First-principles data

| crystal | space group | case | theory | remark | result |
|---|---|---|---|---|---|
| Ba2 Ga4 In1 Mg1 Zn2 | C222 | - | WC | - | cell volume per atom 23.1 Å³ per atom |
| InYO2 | P63/mmc | on the lattice of InBiO2 | DFT-HSE06 | without LO-TO splitting | highest phonon wavenumber at q = 0 (without LO–TO splitting) 509 cm-1 |
| Nb5 W2 | R-3m | in the unit cell of Ta<sub>2</sub>Nb<sub>5</sub> | DFT-r2SCAN | - | lowest optical-branch frequency at the BZ center (negative for an imaginary mode) 120.9 cm-1 |
| N2 Sc1 Y1 | Pmmn | +1.5% equibiaxial strain in (001), other strain components zero | N12 | - | energy difference ΔE with respect to the unstrained lattice 7.581 meV/atom; average in-plane stress (tensile positive) 6.492 GPa |
| Mg1 O5 Ti1 Zr1 | Cmc2<sub>1</sub> | under 8 GPa pressure | HISS | - | computed bandgap 5.93 eV |
| rock-salt SnSe | Fm-3m | -4.5% uniaxial deformation along [111] | DFT-r2SCAN | without LO-TO splitting | highest phonon wavenumber at q = 0 (without LO–TO splitting) 35 cm-1 |
| Ag2 Ge1 S3 | Cc | -1% (010) biaxial strain | PET-OMAD-S (machine-learned potential) | without LO-TO splitting | highest phonon wavenumber at q = 0 (without LO–TO splitting) 404 cm-1 |
| Pd1 Pt1 S4 | P2/m | - | RPA@r2SCAN | - | ΔH<sub>mix</sub> relative to PdS<sub>2</sub> (P-3m1) and PtS<sub>2</sub> (P-3m1) -5.529 meV/atom |
| Au2CrO2 | P-3m1 | -1% biaxial strain in the (0001) plane | HISS | - | spin polarisation near the Fermi level 62.71 %; maximum local spin moment 2.598 μB; energy difference ΔE with respect to the unstrained lattice 2.534 meV/atom; average in-plane stress (tensile positive) -3.171 GPa |
| Au1 Br6 Cs2 Cu1 | I4/mmm | - | MACE-MPA-0 (machine-learned potential) | - | lowest optical-branch frequency at the BZ center (negative for an imaginary mode) 18.94 cm-1 |
| Cr1 Mn3 Mo2 | R-3m | +1% equibiaxial strain in (0001), other strain components zero | DFT-r2SCAN | - | computed bandgap 0.00 eV |
| C2 Ga1 Nb4 P1 | P-6m2 | - | HISS | - | computed bandgap 0.00 eV |